In₂Au₂MgBa (#164) by HSEsol -> K0 59 GPa